DFT results

Ni guest atoms at the symmetric (10-12)[1-210] tilt boundary of hcp Ru, Ru-site substitution, solute areal density 2.92 nm⁻² | DFT (r2SCAN) | shortest Ni-Ru distance 2.49 Å | Bader charge of the Ni solute -0.02 e | expansion normal to the boundary, relative to the clean one -0.10 Å